Calculated properties

DFT (r2SCAN) run on Hf₄Co₄SnSb₃ (space group No. 215) finished: V/N = 18.4 Å³ per atom
HSE06 with spin-orbit coupling where it matters, at 300 K run on rhombohedral caesium germanium chloride, carriers: holes finished: hole density-of-states effective mass (HSE06) = 0.24 m0
DFT (r2SCAN) run on Zn₃Se₂Cl₂ (space group No. 115) finished: CBM effective mass = 0.29 m0
r²SCAN+rVV10 run on Ba₁₆GeO₁₇ (space group No. 11) finished: E_form = -2.75 eV atom⁻¹
DFT (r2SCAN) run on Na₂BiNbO₆ (space group No. 14), (001)-oriented surface finished: surface energy σ = 1.14 J m-2
DFT (r2SCAN) run on CrAlGe (space group No. 43) finished: maximum on-site magnetic moment = 2.72 Bohr magnetons, magnetization = 0.00 T, magnitude of the spin polarisation P at the Fermi energy = 0.00 %, E(lowest non-FM order) − E(FM) = -65 meV per magnetic atom [lab value: CrAlGe (TiSi2 type, orthorhombic, Fddd): saturation moment per atom 0.138 μB (5 K, Arrott plot)]
hybrid DFT (HSE06) run on RaAl12O19 (space group P63mc) finished: calculated minimum vertical gap between the valence and conduction bands = 6.55 eV, bandgap calculated with spin–orbit coupling (SOC) = 6.16 eV
DFT (r2SCAN) run on HfAl₄C₄ (space group No. 164) finished: volumetric mass density = 5.30 g/cc, E_hull (compound itself excluded from the hull) = 15 meV/atom, atomization energy per atom = 6.11 eV atom⁻¹, density of states at the Fermi level = 0.04 per eV per atom
DFT (r2SCAN) run on AgGaS2 (space group Pmc21) finished: modulus of rigidity = 21 GPa, modulus of elasticity = 57 GPa [lab value: AgGaS2 (I-42d): shear modulus 19 GPa, Young's modulus 52 GPa]
hybrid DFT (HSE06) run on Na₈Pd₄TeS₇ (space group No. 1) finished: calculated electronic band gap = 1.80 eV
the Boltzmann equation for a metal (on r²SCAN's electron-phonon coupling, with PBEsol's spin-orbit correction) run on Sc2TlC (space group R-3m), spin-orbit: if heavy finished: phonon-limited electrical resistivity at 300 K (r2SCAN, including any spin-orbit correction) = 15.69 uOhm cm, electron-phonon resistivity at 300 K along the direction of highest conductivity = 10.84 uOhm cm, ratio of the resistivity along the least conductive direction to that along the most conductive = 13.76, electron mean free path λ at 300 K (r2SCAN, with any SOC correction) = 22.1 nm, electron Drude lifetime τ_D at T = 300 K from r2SCAN, with spin–orbit correction if any = 31.1 fs, ρ(300 K) for 8 nm × 8 nm wire (r2SCAN, SOC-corrected where applicable) = 24.6 uOhm cm
DFT (r2SCAN) run on Au₄Ge₃ (space group No. 141) finished: volumetric mass density = 11.75 g/cc, atomization energy per atom = 3.50 eV atom⁻¹, density of states at the Fermi level = 0.34 per eV per atom
G0W0 from r²SCAN, with spin-orbit coupling where it matters, averaged at 300 K, over all directions run on ZnSiAs2 (space group P-42c), start: r²SCAN, carriers: holes finished: average hole effective mass (G0W0) = 0.35 m0
hybrid DFT (HSE06) run on Cs₂Tl₈Al₁₀HfGe₉O₄₀ (space group No. 1) finished: E_form = -2.17 eV atom⁻¹
r²SCAN+rVV10 run on PbBi₂O₄ (space group No. 166), (11-23)-oriented surface (remark: perhaps lowered by a distortion) finished: surface energy σ = 0.19 J m-2
DFT (r2SCAN) run on Eu₂Ta₄WMoS₁₂ (space group No. 38) finished: E_form = -1.45 eV atom⁻¹
hybrid DFT (HSE06) run on Sb₂S₅ (diantimony pentasulfide) (space group No. 14) finished: calculated minimum vertical gap between the valence and conduction bands = 1.91 eV
DFT-PBEsol run on Sc₂TiN₃ (space group No. 71) finished: volumetric mass density = 4.78 g/cc, E_hull (compound itself excluded from the hull) = 11 meV/atom, density of states at the Fermi level = 0.23 per eV per atom
r²SCAN with independent particles and HSE06's gap, at long wavelengths run on Hg₂Mo₂O₇ (space group No. 2) finished: static birefringence Δn (IPA) = 0.421, n(0) (IPA) = 2.39
anisotropic Eliashberg theory in r²SCAN run on Tc5Si3 (space group I4/mcm), spin-orbit: if heavy finished: r2SCAN superconducting critical temperature from the anisotropic Eliashberg equations with any spin–orbit coupling (SOC) correction applied = 12.1 K
DFT (r2SCAN) run on Na₃BeF₅ (space group No. 140), (101)-oriented surface finished: surface energy σ = 0.47 J m-2
DFT (r2SCAN) run on YPtSb (yttrium platinum antimonide) (space group No. 216) finished: E_form = -1.36 eV atom⁻¹
r²SCAN+rVV10 run on Zr₃TiO₈ (space group No. 14), (100)-oriented surface finished: surface energy σ = 1.53 J m-2
DFT-PBEsol run on Zr2OsPtSb2 (space group P-4m2) finished: compression modulus = 157 GPa